First-principles data

InGaZnO$_{4}$ (amorphous, low density, 5.53 g/cm³), O atom (bonded to 1 In, 1 Ga and 1 Zn; 3.25 Å from the defect) at an O vacancy (charge +2; the missing O was bonded to 1 Ga and 3 Zn; nearest metals Ga at 2.3 Å, Zn at 2.6 Å, Zn at 3.1 Å, Zn at 3.5 Å and Ga at 3.6 Å) | LAK on r2SCAN geometries (remark: such values missed their lab check; a learned potential made the glass) | ¹⁷O NMR quadrupolar coupling parameter C_Q 4.64 MHz